reaction Ir(acac)(CO)2* → Ir(CH3C(O)CC(CH3)O)(CO)2* + H* on Ir(111) precovered with 15.5 Zn per nm², 1.61 nm² cell, acac: acetylacetonate by optB88-vdW//rev-vdW-DF2 (remark: the same calculation in rev-vdW-DF2 missed its lab check on clean surfaces' barriers; it binds differently on the clean surface) => ΔEa,app (covered − clean), with gas-phase reference states 3.69 eV
reaction chd* → cyclo[CH2CHCHCHCHCH]* + H* on Ru(0001) precovered with 1.3 cod per nm², 1.59 nm² cell, chd: 1,3-cyclohexadiene, cod: 1,5-cyclooctadiene by optB88-vdW//rev-vdW-DF2 (remark: the same calculation in rev-vdW-DF2 missed its lab check on clean surfaces' barriers; the clean surface's cell may differ in width) => ΔEa,app (covered − clean), with gas-phase reference states 0.33 eV
reaction AlCl3* → AlCl2* + Cl* on Al-terminated Al3Ta(110) precovered with 8.6 CH3O per nm², A = 1.4 nm² by rev-vdW-DF2 (remark: this method missed its lab check on clean surfaces' barriers; the saddle has no imaginary mode on a rigid slab; the surface itself rearranges; counts from the reactant's rearranged layer; the top may be too high, as its layer is in a higher form than the reactant's; it binds differently on the clean surface) => ΔEa,app (covered − clean), with gas-phase reference states 2.77 eV
the reaction Rh(acac)(cod)* → Rh(cyclo[CH2CH2CHCHCH2CHCHCH])(acac)* + H* on Rh(111) precovered with 4.5 C2H5 per nm², 1.57 nm² cell, acac: acetylacetonate, cod: 1,5-cyclooctadiene by r²SCAN+rVV10//rev-vdW-DF2 (remark: the same calculation in rev-vdW-DF2 missed its lab check on clean surfaces' barriers; the slab's lower magnetic state isn't used; it binds differently on the clean surface) => ΔEa,app (covered − clean), with gas-phase reference states 2.43 eV
the reaction TaF5* → TaF4* + F* on Si-terminated TaSi2(10-12) precovered with 13.8 H per nm², 1.53 nm² cell by r²SCAN+rVV10//rev-vdW-DF2 (remark: the same calculation in rev-vdW-DF2 missed its lab check on clean surfaces' barriers; the layer rearranges into a higher form than its reference, and a lower one may exist; it binds differently on the clean surface) => ΔEa,app (covered − clean), with gas-phase reference states 0.60 eV
SiH4* → SiH3* + H* on Mo(321) precovered with 7.2 Cl/nm², A = 1.11 nm² by optB88-vdW//rev-vdW-DF2 (remark: the same calculation in rev-vdW-DF2 missed its lab check on clean surfaces' barriers; the clean surface's value is doubtful) => ΔEa,app (covered − clean), with gas-phase reference states 1.32 eV
reaction CoCp2* → Co(cyclo[CCHCHCHCH])(Cp)* + H* on Co/Si-terminated CoSi(100) precovered with 6.4 Cl per nm², A = 1.56 nm² by r²SCAN+rVV10//rev-vdW-DF2 (remark: the same calculation in rev-vdW-DF2 missed its lab check on clean surfaces' barriers; the slab's lower magnetic state isn't used; it binds differently on the clean surface) => ΔEa,app (covered − clean), with gas-phase reference states -0.28 eV
the reaction Ru(chd)(CO)3* → Ru(chd)(CO)2* + CO* on Al-terminated RuAl(100) precovered with 14.9 Al per nm², 1.61 nm² cell, chd: 1,3-cyclohexadiene by r²SCAN+rVV10//rev-vdW-DF2 (remark: the same calculation in rev-vdW-DF2 missed its lab check on clean surfaces' barriers; the saddle has no imaginary mode on a rigid slab; the layer is metastable; it binds differently on the clean surface; the top lies below the separated reactants or products) => ΔEa,app (covered − clean), with gas-phase reference states -0.48 eV